First-principles data

| Compound | Symmetry | Case | Method | Remark | Surface energy [J/m2] | experiment |
|---|---|---|---|---|---|---|
| wurtzite zinc(II) selenide(101̄0) surface | - | 10.5 Å film | CHGNet 0.3.0 (machine-learned potential) | - | 0.27 | ZnSe (F-43m): surface energy = 0.6 J/m² ((110) face, fracture energy, fracture experiments) |
| B2 MgSc(110) surface | Pm3̄m | 7.6 Å film | WC | doubtful: it includes the strain energy of another functional's geometry | 1.16 | - |
| thortveitite-type indium pyrosilicate(110) surface | - | 5.2 Å film | DFT (PBE) | - | 0.81 | - |
| CaMnBi2 | P4/nmm | (100) surface, 4.6 Å film | PET-OMat-S (machine-learned potential) | not the ground state | 0.42 | - |
| dhcp lanthanum metal(0001) surface | P6₃/mmc | 6.1 Å film | CHGNet 0.3.0 (machine-learned potential) | - | 0.43 | - |
| Zn2STe | P3m1 | (11-20) surface, 4.0 Å film | DFT (PBEsol) | - | 0.22 | - |
| MgZnSe2 | P3m1 | (11-20) surface, 4.1 Å film | DFT (PBE) | - | 0.29 | - |
| trigonal As₂CoNi(112̄0) surface | P3̄m1 | 7.2 Å film | DFT (PBEsol) | doubtful: it includes the strain energy of another functional's geometry | 1.39 | - |
| CoNiGeSi | P21/m | (010) surface, 4.9 Å film | DFT (PBEsol) | - | 2.03 | - |
| B32 LiZn(111) surface | - | 14.0 Å film | PET-OMAD-S (machine-learned potential) | - | 0.74 | - |
| cubic potassium fluoride(110) surface | Fm3̄m | 3.8 Å film | PW91 | doubtful: it includes the strain energy of another functional's geometry | 0.34 | - |
| orthorhombic SSeZn₂(010) surface | Pmc2₁ | 20.5 Å film | Stillinger-Weber (force field) | - | 0.86 | - |